| Formula | Space group | Theory | Debye temperature from elastic wave velocities [K] |
|---|---|---|---|
| Ba4AgAuO4F2 | C2/m | DFT-r2SCAN | 172.0 |
| TaVGa | Imma, no. 74 | DFT-PBEsol | 416.9 |
| TiIr2Ga | I4/mmm | DFT-HSE06 | 408.8 |
| LaNiAu2 | Cmcm, no. 63 | DFT-PBEsol | 219.2 |
| Ba2Co3O5 | Immm, no. 71 | PET-OMat-S (machine-learned potential) | 367.1 |
| Cs2IBr3 | Cm | PET-OMAD-S (machine-learned potential) | 85.45 |
| Ga4AlPSb4 | R3m, no. 160 | DFT-PBEsol | 275.0 |
| Y5SiTe5 | C2/m, no. 12 | MACE-MPA-0 (machine-learned potential) | 255.2 |